First-principles data

When rhombohedral ordered ScAl0.75Ga0.25O3 (space group R3) is calculated with DFT-PBEsol, the density is 4.248 g/cm3, the average nearest-neighbour interatomic distance is 1.955 Å, the lattice constant a is 5.088 Å, the lattice constant c is 27.32 Å, the average distance between Ga and its 6 nearest neighbours is 2.028 Å and the average distance between Al and its 6 nearest neighbours is 1.952 Å.
We ran PBE+D3(BJ) on Ga2SeS (space group P-6m2) (remark: doubtful) and found that its density is 4.474 g/cm3 and its lattice constant c is 15.73 Å.
We ran DFT-PBEsol on orthorhombic Hf4Zn2CaSnO12 (space group Immm) and found that its density is 8.133 g/cm3, its average nearest-neighbour interatomic distance is 2.091 Å, its lattice constant a is 7.793 Å, its lattice constant b is 7.873 Å, its lattice constant c is 7.956 Å and its average distance between Zn and its 4 nearest neighbours is 2.063 Å.
When SrBaPbF6 (space group P3m1) is calculated with DFT-PBEsol, the density is 5.783 g/cm3, the average nearest-neighbour interatomic distance is 2.523 Å, the lattice constant a is 4.203 Å, the lattice constant c is 10.25 Å, the average distance between Ba and its 8 nearest neighbours is 2.626 Å and the average distance between Pb and its 8 nearest neighbours is 2.560 Å.
When spinel Si2GeN4 is calculated with DFT-PBEsol, the density is 4.988 g/cm3, the average nearest-neighbour interatomic distance is 1.872 Å, the lattice constant a is 7.896 Å, the average distance between Si and its 4 nearest neighbours is 1.888 Å and the average distance between Ge and its 4 nearest neighbours is 1.866 Å.
When monoclinic NbTaScLuO8 (space group P2) is calculated with DFT-PBEsol, the density is 7.204 g/cm3, the average nearest-neighbour interatomic distance is 1.958 Å, the lattice constant a is 4.911 Å, the lattice constant b is 5.677 Å, the lattice constant c is 5.146 Å and the angle β between the conventional lattice vectors a and c is 92.50 deg.
We ran DFT (r2SCAN) on triclinic ordered Al0.375In0.375Ga0.25P0.75As0.25 (space group P1) and found that its density is 4.080 g/cm3, its average nearest-neighbour interatomic distance is 2.412 Å, its lattice constant a is 7.708 Å, its lattice constant b is 7.716 Å, its lattice constant c is 8.014 Å and its average distance between In and its 4 nearest neighbours is 2.552 Å.
We ran DFT-PBEsol on rhombohedral Hf3Si3N8 (space group R3) and found that its density is 7.569 g/cm3, its average nearest-neighbour interatomic distance is 1.803 Å, its lattice constant a is 9.133 Å, its lattice constant c is 6.667 Å and its average distance between Hf and its 4 nearest neighbours is 2.081 Å.
When monoclinic Nb2Ag2N3F3 (space group C2) is calculated with DFT-PBEsol, the density is 6.524 g/cm3, the average nearest-neighbour interatomic distance is 2.031 Å, the lattice constant a is 9.752 Å, the lattice constant b is 5.531 Å, the lattice constant c is 5.855 Å and the angle β between the conventional lattice vectors a and c is 126.2 deg.
When orthorhombic ordered Al0.5In0.25Ga0.25Te (space group I222) is calculated with DFT-PBEsol, the density is 5.671 g/cm3, the average nearest-neighbour interatomic distance is 2.813 Å, the lattice constant a is 6.607 Å, the lattice constant b is 8.142 Å, the lattice constant c is 8.153 Å and the average distance between In and its 4 nearest neighbours is 3.360 Å.
We ran DFT-PBEsol on K3TeH (space group Pm-3m) and found that its density is 2.772 g/cm3, its average nearest-neighbour interatomic distance is 2.860 Å and its average distance between H and its 6 nearest neighbours is 2.641 Å.
When Ba4ZrPb3O12 (space group Im-3m) is calculated with DFT (LDA), the density is 8.017 g/cm3, the average nearest-neighbour interatomic distance is 2.271 Å, the lattice constant a is 8.445 Å, the average distance between Zr and its 6 nearest neighbours is 2.069 Å and the average distance between Pb and its 6 nearest neighbours is 2.126 Å.